crystal  space group  system  theory  result
RbGdSeS  P2/m  -  HSE06  calculated bandgap 2.56 eV
TaNbMo6  P4/mmm  1 + 1 superlattice  r2SCAN  crystallographic density Dx 10.90 g/cm^3; average nearest-neighbor distance 2.759 Å; lattice constant a 4.505 Å; unit-cell edge length c 6.379 Å; avg. distance from Nb to its 8 NNs 2.758 Å; avg. distance from Ta to its 8 NNs 2.761 Å